Calculations on monoclinic Hf2N3Ti2 (C2/m, No. 12) with r²SCAN yield a formation energy per atom of -1.75 eV atom⁻¹.